## adsorbate-free Cu(111), surface Cu atom (bonded to 9 Cu, and to W of the adsorbate; 0.1 Å below the adsorbate-free surface's top heavy atom) beside the adsorbed product of the step WCl4* → WCl3* + Cl* (earlier: WCl5 dissociates at its bond to Cl), θ = 1.14 nm⁻²
RPBE ΔSCF on r2SCAN+rVV10 geometries results
remark: its lab check passed, but had no case like this; the product may have lower forms
BE(Cu 2p3/2) relative to the Fermi edge with single-line experimental calibration: 932.97 eV
Cu 2p3/2 binding energy shift relative to the substrate peak: 0.16 eV

## free-standing rutile (P42/mnm) TiO2(110) slab with 6 cation layers, 2×1 cell, bare, 1 Ce_Ti per 38 Å² cell, dopants in the second cation layer
r2SCAN on r2SCAN+rVV10 geometries results
remark: not checked against measurements
solution energy (taking up fluorite CeO2 and giving off rutile TiO2): 2.066 eV per Ce
Δ(E_vac,near − E_vac,far) on doping (faces near to and far from the dopants): 0.40 eV

## hafnon (hafnium silicate), copper substitutional on hafnium, charge -3, atom: Si with 4 O at 1.59 to 1.65 Å, 3.0 Å from the defect
DFT (r2SCAN) results
ground-state Bader charge of Si: 3.22 e
Bader charge difference Δq of Si (defective minus pristine crystal): 0.01 e

## purple plague (Fm-3m), silver diffusing by the vacancy mechanism, Al-site substitutional–vacancy pair, vacancy also on the Al site
RPBE on r2SCAN geometries results
remark: the same calculation in r2SCAN missed its lab check
activation energy of diffusion at a fixed vacancy concentration: 0.78 eV

## reaction SiH3N(CH3)2* → SiH2N(CH3)2* + H* on Si-terminated tetragonal MoSi2(112) precovered with 2.4 (CH3)3CN per nm², 1.65 nm² of surface per periodic cell
rev-vdW-DF2 results
remark: this method missed its lab check on clean surfaces' barriers; it binds differently on the clean surface; the clean surface's cell may differ in width
ΔETS relative to the clean surface (gas-phase reference for both): 1.71 eV

## O2 adsorbed on GaN(10-10) with one NH2 on each top Ga and one H on each top N, intact molecule, surface coverage 1.01 nm^-2
r2SCAN+rVV10 results
closest nonbonded contact between adsorbate O and surface H: 2.45 Å
largest adsorption-induced change in O-O bond length: 0.002 Å

## amorphous gallium zinc oxide with an atomic Ga:Zn ratio of 1:1, Ga atom (bonded to 4 O; 3.52 Å from the defect) at an O vacancy with one H 2.5 Å away (charge -1; as H on metal; the missing O was bonded to 1 Ga and 2 Zn; the metals nearest to the vacant site are Ga at 1.6 Å, Zn at 1.7 Å, Zn at 2.2 Å, Ga at 2.9 Å and Ga at 3.3 Å)
DFT (r2SCAN) results
remark: not checked against measurements; a learned potential made the glass; metals trap two of the electrons; without the cell's charged background, about 0.2 eV higher per unit of positive charge; with the core hole its sign may differ
Ga 1s BE shift (initial state only) vs. mean Ga BE of the defect-free film: -0.31 eV
defect-induced initial-state shift in the Ga 1s binding energy of the same atom: -0.03 eV

## reaction Zn(C2H5)2* → Zn(C2H5)* + C2H5* on Ir(111) precovered with 1.9 hfac per nm², 1.61 nm² cell, hfac: hexafluoroacetylacetonate
RPBE//rev-vdW-DF2 results
remark: further bonds break past the saddle
transition-state level on the energy profile, with the gas-phase reactant as zero: 0.93 eV

## α-cristobalite SiO2(101) with 4.9 single silanols per nm², loss peak (mostly the O-H stretch of OH bonded to Sn; the higher in wavenumber of 2 such) in the infrared difference spectrum (after less before, reacting groups only, field normal to the surface, 20 cm-1 line width) of the step Sn-O-H* + HfCl4 → Sn-O-HfCl3* + HCl (earlier: SnCl4 binds at O-H and loses Cl as HCl, then H2O replaces the grafted group's Cl with OH, releasing HCl (three times)), 1.6 nm² cell
r2SCAN+rVV10 results
remark: such values missed their lab check in r2SCAN+rVV10; the product may have lower forms
ν̃_harm: 3801 cm⁻¹

## reaction Rh(hfac)(CO)2* → Rh(CO)2* + hfac* on Rh(111) precovered with 2.5 CH3 per nm², 1.57 nm² cell, hfac: hexafluoroacetylacetonate
harmonic transition-state theory on r2SCAN+rVV10//rev-vdW-DF2 results
remark: the same calculation in rev-vdW-DF2 missed its lab check on clean surfaces' barriers; the barrier may be too high, as the path starts above the reactants' lowest state; the search may have missed a lower arrangement of the layer; the slab's lower magnetic state isn't used; may be too fast, as any rise to the separated fragments isn't counted
200 °C forward rate constant, log10(k/s⁻¹): 2.0
300 °C forward rate constant, log10(k/s⁻¹): 4.1
400 °C forward rate constant, log10(k/s⁻¹): 5.5
decadic logarithm of the reactive sticking coefficient at 300 °C in the absence of blocking by the layer: 0.0

## amorphous HfO2 surface with 6.7 OH groups per square nanometer, reaction O-H* + AlMe2Cl → O-AlMeCl* + CH4 (first ligand exchange), calculated in a cell of 1.19 square nanometers
r2SCAN+rVV10 results
remark: one patch of a glass that a learned potential made; other bonds change too
saddle-point distance R(H···C) of the bond formed in the reaction: 1.32 Å
saddle-point distance R(Al···O) of the bond formed in the reaction: 1.77 Å
saddle-point distance R(O···H) of the bond broken in the reaction: 1.32 Å
saddle-point distance R(Al···C) of the bond broken in the reaction: 2.12 Å
lower bound on the imaginary frequency of the transition state: 912 cm⁻¹

## wurtzite AlN co-doped with Ca (16.7% of cation sites) and Zr (16.7% of cation sites), (0001) epitaxial film, biaxial strain of -1%, alloy modelled by one Al32Ca8Zr8N48 SQS, spatially uniform P reversal passing through hexagonal BN-like layers
HSE06 on r2SCAN+rVV10 geometries results
remark: not checked against measurements
ferroelectric switching energy barrier: 361.8 meV per formula unit

## amorphous Sc2O3, one triplet O2 molecule, at one cell's lowest site, centred 2.09 Å from the nearest atom of the undisturbed glass, closest contact O to O 2.22 Å, at rest
r2SCAN+rVV10 results
remark: a learned potential made the glass; the search can miss sites where the gas takes an electron or reacts; the gas is partly an ion, which semilocal DFT favours; some of the gas's spin passes to the glass
total Bader charge of the molecule: -0.60 e
proportion of the isolated molecule's spin that remains localised on it: 0.65
molecular bond distance d_mol: 1.306 Å
maximum displacement d_max of any glass atom: 0.40 Å
energy cost of deforming the glass: 0.76 eV

## ZB Zn0.67Mg0.33O containing cerium dopants on 2.08% of cation sites and compensating cation vacancies at a site fraction of 2.08%, no applied stress, one SQS realization with cell contents Zn30Mg16CeO48
DFT (LDA) results
remark: not checked against measurements
unit-cell parameter a: 4.500 Å

## cuprite (cuprous oxide), zinc substitutional on copper, charge -1, atom: Cu with 2 O at 1.89 Å and 1 Zn at 2.48 Å, 2.5 Å from the defect
r2SCAN ΔSCF results
remark: such values missed their lab check, which had only other elements; less sure, as charge may have moved towards the hole
Cu 2p core-electron binding energy shift (ΔCEBE) relative to the pristine lattice: -0.99 eV
screening contribution to the Cu 2p binding-energy shift with respect to the pristine crystal: -0.42 eV

## tungsten diselenide (P63/mmc), 2H, tensile loading ∥ [10-10], uniaxial stress state
rev-vdW-DF2 results
σ_true (tension, ε = 15%): 17.6 GPa
σ_true (tension, ε = 17.5%): 19.2 GPa
σ_true (tension, ε = 20%): 20.5 GPa
σ_true (tension, ε = 22.5%): 21.6 GPa
σ_true (tension, ε = 25%): 22.4 GPa
σ_true (tension, ε = 27.5%): 22.8 GPa

## (V_N + O) near the interface of polar-oriented Al0.25Ga0.75N with overlying Si3N4, interface 1: metal-face Al0.25Ga0.75N(0001)/Si3N4, 1.4 Å into Al0.25Ga0.75N
hybrid DFT (HSE06) results
remark: one site in one model; not checked against measurements
passivation energy ΔE_pass w.r.t. molecular O2 at EF − E_VBM = Eg/2 in Al0.25Ga0.75N (< 0 if exothermic): -5.05 eV
passivation reaction energy (negative if exothermic) from H2O, releasing H2 (Fermi level at mid-gap of Al0.25Ga0.75N): -2.44 eV

## breaking of the Si-N bond in a cluster model of SiBN, SiF3-NHBH2, on reaction with F⁻ in the aqueous phase, associative attack at 1 molar etchant, with 3 more water molecules included explicitly
r2SCAN-D4/SMD//B3LYP-D4 results
remark: this method missed its lab check
ΔGRC relative to isolated reactants (T = 25 °C): 18.4 kJ/mol
G_rel of the 1st intermediate (adduct, T = 25 °C, referenced to separated reactants): -31.1 kJ/mol
relative free energy of TS2 at 25 °C (Si-O bond formation, separated reactants taken as zero): -11.5 kJ/mol
free energy of intermediate 2 (an adduct) with respect to the isolated reactants at 25 °C: -20.3 kJ/mol
Gibbs free energy of the third transition state (Si–N cleavage with 3 H transfers) relative to the separated reactants at 25 °C: 30.9 kJ/mol
relative Gibbs energy of the post-reaction complex (25 °C, separated reactants as zero): -76.6 kJ/mol

## rhodium silicide (Pnma), sulfur interstitial defect, S2 partial pressure of 1 bar, provided no compound precipitates
PBEsol on rescaled r2SCAN geometries results
remark: not checked against measurements
log10 of the sulfur solubility (atoms per host atom) at 100 °C: -45.5
log10 of the sulfur solubility (atoms per host atom) at 400 °C: -27.7
log10 of the sulfur solubility (atoms per host atom) at 800 °C: -19.5

## CdTe (space group F-43m) doped with 9.0×10²⁰ cm⁻³ Cu occupying 6.25% of the Cd sublattice, ordered neutral dopants, r2SCAN+rVV10 lattice parameters of the pristine host, spin-orbit coupling neglected
TASK on r2SCAN geometries results
remark: not checked against measurements
no. of itinerant holes per dopant atom: 1

## amorphous indium gallium zinc oxide with an atomic ratio of In:Ga:Zn = 1:2:1, mean spectrum of 64 random O atoms, pristine, broadened by 1 eV, energies aligned to the experimental peak of ZnO
r2SCAN with a full core hole results
remark: not checked against measurements; a learned potential made the glass
O K-edge XAS cross section at the maximum of the sole peak: 0.97 Mb

## ordered Hf0.5Zr0.5O2 (Cmmm), chromium substitutional on zirconium
r2SCAN with HSE06 band edges results
remark: such peaks were too low in GaN; this method missed its lab check on levels
Eem (radiative e⁻ capture, initial charge 0): 2.74 eV

## fluorinated anatase TiO2(101) at 10.3 F/nm², ligand transfer F* + AlCl(CH3)2 → CH3* + AlFCl(CH3), which hands CH3 to a top Ti atom (originally bonded to 4 O and 2 F), simulation cell with a 1.16 nm² cross-section parallel to the surface
HSE06-D3(BJ)//r2SCAN+rVV10 results
remark: not checked against measurements
energy of the most stable bound configuration located relative to reactants at infinite separation: -1.09 eV
ΔE (most strongly bound state found → separated products): 0.97 eV

## AlN(10-10), with one NH2 on each top Al and one H on each top N, Cl atom (bonded to Si; accepting an H bond from N; one of 2 alike) of intact adsorbed SiH2Cl2, coverage 1.08 per nm²
PBEsol ΔSCF on r2SCAN+rVV10 geometries results
remark: its lab check passed, but had no case like this; partly dissociated, with a bond stretched by over 18%
BE(Cl 2p3/2) relative to E_vac of the surface prior to adsorption (single-line experimental calibration): 201.74 eV